Computed values

compound & case & method & result \\
\hline
[SiF5(H2O)]⁻(aq) & octahedral, singlet & ωB97M-V/SMD//B3LYP-D4 with no outer waters & lowest Si–F bond order (Wiberg) 0.52; highest Wiberg bond index (WBI) between Si and F 0.54; WBI for the Si–O_water bond 0.32 \\
aqueous [SiF4(OH)2]²⁻ & octahedral, singlet & ωB97M-V/SMD//B3LYP-D4 with no outer waters & lowest Si–F bond order (Wiberg) 0.47; highest Wiberg bond index (WBI) between Si and F 0.48; Wiberg bond order of the Si–hydroxide bond 0.56 \\